First-principles data

crystal, space group, theory, result
Ca2Ni4Ga3Ge (calcium nickel gallium germanide), P-4m2, r²SCAN, average Bader volume of Ca 13.2 Å³; average Bader volume of Ni 16.6 Å³; average Bader volume of Ga 17.3 Å³; average Bader volume of Ge 18.9 Å³
intermetallic YMgCuZn, F-43m, r²SCAN, electronic DOS at the Fermi energy 0.44 per eV per atom